First-principles data

With ωB97M-V//ωB97X-D3(BJ), we obtain for the gas-phase dissociative electron attachment e⁻ + TiCp2Cl → TiCpCl + Cp⁻ (remark: not checked against measurements) an Eth (thermochemical, 0 K) of 1.78 eV.
Calculations on gaseous InI3 (name: indium triiodide) with ωB97M-V//ωB97X-D3(BJ) yield an I 5p character of the excess-electron orbital in the relaxed anion of 41 %, an In 5s character of the excess-electron orbital in the relaxed anion of 33 %, an In 5p character of the excess-electron orbital in the relaxed anion of 20 %, a weight of the relaxed anion's excess-electron orbital outside the span of the occupied free-atom shells of 6 % and an RMS radius of the excess-electron orbital in the relaxed anion of 2.5 Å.
With HSE06-D3(BJ)//r²SCAN+rVV10 with a CCSD(T) cluster correction, we obtain for the reaction SnH4(g) + H* → SnH3* + H2(g) (exchange with a surface group; the two bonds swap partners) at a surface Ge atom on H-covered Ge(111) (1.25 nm² surface cell) (remark: not checked against measurements; other bonds change too; the product isn't quite the equation's) a ΔE‡_rev (adsorbed products) of 1.56 eV.
Calculations on an O atom (bonded to 1 In, 2 Ga and 1 Zn; 2.36 Å from the defect) at interstitial H (charge +1; as a hydroxyl; nearest metals In at 2.3 Å, Ga at 2.4 Å, In at 2.5 Å, Ga at 2.6 Å and Ga at 2.9 Å) in amorphous form of InGaZnO₄ with HSE06 on r²SCAN geometries (remark: such values missed their lab check; a learned potential made the glass; the sign means little, as η is near 1) yield an oxygen-17 quadrupolar coupling C_Q of 2.38 MHz.
With harmonic transition-state theory on rev-vdW-DF2, we obtain for the elementary step CH₃C(CH₂)C(CH₂)CH₂* + * → CH₂C(CH₂)C(CH₂)CH₂* + H* on RuAl(100) with Al termination (remark: this method missed its lab check on barriers; the barrier may be too low, as DFT didn't follow the whole path) a log₁₀ of the forward rate constant kf (s⁻¹) at 200 °C of 3.5, a log₁₀ of the forward rate constant kf (s⁻¹) at 300 °C of 5.1, a log₁₀ of the forward rate constant kf (s⁻¹) at 400 °C of 6.3 and a log10 of the backward rate constant in site⁻¹ s⁻¹ at 300 °C and unit coverages of 2.8.
With HISS, we obtain for N on O's site in amorphous In-Ga-Zn oxide (In:Ga:Zn = 1:2:1) (at an O site originally bonded to Zn at 1.99 Å, In at 2.16 Å, Ga at 2.18 Å, In at 2.23 Å, Fermi level at the conduction band minimum, against ½N2 and ½O2) (remark: a learned potential made the glass; not checked against measurements, and a related check on crystals missed; a single hole may be bound too weakly; one site in one model) a charged-state formation energy (q = 0) of 4.65 eV.
Calculations on an isolated S⁰–Mn⁰ atom pair (lowest electronic state found, interaction energy divided by the bare nuclear Coulomb repulsion) with scalar-relativistic r²SCAN (remark: not checked against measurements) yield a V(r)/[Z₁Z₂e²/(4πε₀r)] at a separation of 0.5 Å of 0.0706, a V(r)/[Z₁Z₂e²/(4πε₀r)] at a separation of 0.6 Å of 0.0495, a V(r)/[Z₁Z₂e²/(4πε₀r)] at a separation of 0.7 Å of 0.0346, a V(r)/[Z₁Z₂e²/(4πε₀r)] at a separation of 0.8 Å of 0.0230, a V(r)/[Z₁Z₂e²/(4πε₀r)] at a separation of 0.9 Å of 0.0153 and a V(r)/[Z₁Z₂e²/(4πε₀r)] at a separation of 1 Å of 0.0105.
Calculations on interstitial Ta in diamond cubic Si [Fd-3m] (charge 0, spin 1/2, about C3v symmetry, nucleus: Si with 4 Si at 2.34 to 2.35 Å, 4.53 Å from the atom with the most spin, mean of 3 alike) with DD-PBE0 on HSE06 geometries (remark: sensitive to the k-mesh) yield a spin-up minus spin-down electron count in the atom's Voronoi cell of 0.006 electrons.
With RPBE on r²SCAN+rVV10 geometries, we obtain for a shorted capacitor of tetragonal (P4mm) PbTiO3 (001) between Pt(001) electrodes (13 cation planes thick, ending in PbO, fcc Pt strained to fit the film, abrupt single-domain model) (remark: the same calculation in HSE06 missed its lab check) a Φn (P pointing away from the interface) of 1.10 eV, an n-type Schottky barrier with polarisation pointing towards the interface of 0.75 eV, a p-type SBH (polarization away from the interface) of 0.68 eV and a hole Schottky barrier height with polarization pointing toward the interface of 1.02 eV.
With DFT (LDA), we obtain for monoclinic (P21/c) ZrO2 with Mo on 12.5% of the cation sites and compensating vacancies on 6.25% of the cation sites (stress-free, one quasi-random Zr26Mo4O64 cell) (remark: not checked against measurements) an orientationally averaged ε∞ of 5.59.
With r²SCAN on r²SCAN+rVV10 geometries, we obtain for a Cl atom (bonded to 3 W of the surface; one of 2 alike) of reacted BCl3 (split into BCl (on W) and 2 × Cl (on W)) on bare W(110) (coverage 0.88 per nm²) (remark: other products may be lower) a ground-state Bader charge of Cl of -0.61 e, a Bader charge on core-ionised Cl, counting the hole's positive charge of -0.11 e and a Bader electron gain ΔN of the adsorbate in response to core ionization (overestimates the transferred charge) of 0.56.
With RPBE on r²SCAN geometries, we obtain for Si-site Ru in tungsten silicide (WSi₂) [I4/mmm, tetragonal] (remark: not checked against measurements; may not be converged with the cell's size) a heat of solution of ruthenium (references: bulk Ru and bulk Si) of 2.82 eV.
With rev-vdW-DF2, we obtain for FeB-type TiSi [Pnma] a maximum phonon frequency without non-analytical term correction (NAC) of 451 cm-1, a ZPE of 0.054 eV atom⁻¹ and a vibrational entropy S_vib(298 K), per mol f.u. of 40.8 J/(mol K).
With DFT-PBEsol, we obtain for Mo-site Ti in C11b moly disilicide (remark: not checked against measurements) an algebraically smallest eigenvalue of Pij, the elastic dipole tensor (positive if the crystal expands) of -0.3 eV, an intermediate eigenvalue of the elastic dipole tensor (positive for lattice expansion) of -0.3 eV and an elastic dipole tensor, max. principal value (> 0 for expansion) of 5.9 eV.
With RPA+rSE@PBEsol//r²SCAN+rVV10, we obtain for aniline adsorbed on hydroxylated α-Al2O3(0001), with 15.3 bridging OH per nm² (coverage 0.73 per nm², intact) (remark: not checked against measurements) an electronic adsorption energy ΔE_ads, exothermic negative of -0.64 eV.
With optB88-vdW//rev-vdW-DF2, we obtain for NBN_ads on rhodium (211) (remark: the same calculation in rev-vdW-DF2 missed its lab check) a formation energy taking NH₃(g), BH₃(g) and H₂(g) as reference states of -1.11 eV.